rhombohedral Ag3K3Sb2 in R-3m
functional: DFT (r2SCAN)
magnetization M: 0.00 μB per atom

rhombohedral As2Ge3Te6 in R-3m
functional: r2SCAN+rVV10
magnetization M: 0.00 μB per atom